{"compound": "Si5O4N4", "space_group": "Pca21", "method": "DFT-HSE06", "calculated lowest direct bandgap [eV]": 6.53}
{"compound": "LiCdAl3As4(210)", "space_group": "P-43m", "method": "DFT-r2SCAN", "specific surface energy [J/m2]": 0.9}
{"compound": "CaMgInSiSb", "space_group": "P3m1", "method": "r²SCANh", "V/N [Å^3/atom]": 26}
{"compound": "Sc3Ti3N5", "space_group": "Pmmm", "method": "DFT-r2SCAN", "calculated density [g/cm3]": 4.64, "ΔE vs. competing phases [meV atom⁻¹]": 64, "E_coh [eV per atom]": 6.44, "total DOS at the Fermi energy [per eV per atom]": 0.40}
{"compound": "Ba9Ni4Sn5O27", "space_group": "Cm", "method": "DFT-r2SCAN", "B_0 [GPa]": 113}
{"compound": "AgO", "space_group": "P21/c", "system": "(11-1) surface", "method": "DFT-r2SCAN", "specific surface energy [J/m2]": 0.9}
{"compound": "SrRuSn2", "space_group": "Cmcm", "method": "DFT-r2SCAN", "ΔE_f [eV per atom]": -0.4}
{"compound": "Sr3HfGe2O9(01-12)", "space_group": "P-3m1", "method": "DFT-r2SCAN", "specific surface energy [J/m2]": 1.1}
{"compound": "SrTh2SnBiSb", "space_group": "P3m1", "method": "r²SCAN+rVV10", "ΔE_f [eV per atom]": -1.0}
{"compound": "Zr2O3Te", "space_group": "P2_1/c", "method": "r²SCAN+rVV10", "G [GPa]": 44, "tensile modulus [GPa]": 109}
{"compound": "CuTaSe2", "space_group": "P6_3mc", "method": "r²SCAN+rVV10", "V/N [Å^3/atom]": 18}
{"compound": "Ti5ON3", "space_group": "R-3m", "method": "DFT-r2SCAN", "remark": "the magnetic order is undecided", "magnetic moment per atom [Bohr magnetons per atom]": 0.1}
{"compound": "LiMgB3C3", "space_group": "R-3c", "method": "DFT-HSE06", "calculated lowest direct bandgap [eV]": 1.37}
{"compound": "WP (tungsten phosphide)", "space_group": "I4_1md", "system": "(110) surface plane", "method": "DFT-r2SCAN", "specific surface energy [J/m2]": 1.8}
{"compound": "Sc3Mg2Zr2Nb4Al9", "space_group": "R3m", "method": "DFT-r2SCAN", "V/N [Å^3/atom]": 18}
{"compound": "Mo6CuZn3N2", "space_group": "R32", "method": "DFT-r2SCAN", "magnetic moment per atom [Bohr magnetons per atom]": 0.0}